With DD-RSH-CAM, we obtain for Sr$_{4}$Sb$_{2}$O [I4mm] a computed energy gap of 1.81 eV.